compound, symmetry, case, theory, shortest distance between the two O atoms [Å]
Al6Ga12O2N13As3, Cm, near configuration, r²SCAN, 3.544